[DFT-LDA] Ni2ZnLi3Na3O6 (No. 157): density of states N(E) averaged over approximately EF ± 0.4 eV = 0.361 states/eV per atom, spin polarization ratio near the Fermi energy = -91.23 %, maximum spin magnetic moment on a single atom = 1.448 μ_B
[r2SCAN meta-GGA] NbCu6O8 (No. 225), neutral O vacancy, 30-atom host supercell: density of states N(E) averaged over approximately EF ± 0.4 eV = 0.402 states/eV per atom
[HSE06 hybrid DFT] Cu4La2Ge3As (No. 99), Ge-site Zn (site 1 of 3), 1 out of 9: energy of substitution = 0.81 eV
[HISS] HfPd4Zn5 (P4/mmm), (110) surface, 8.7 Å film: density of states N(E) averaged over approximately EF ± 0.2 eV = 0.399 states/eV per atom